formula; space group; case; theory; result
RbSbS2(001); P-1; slab thickness = 11.5 Å; TM; electron affinity 2.68 eV
Pd3Ag2Al; C2/m; neutral point defect V_Ag (site 3 of 3), 36-atom cell, chemical potentials of the pure elements; PBEsol; formation energy 1.48 eV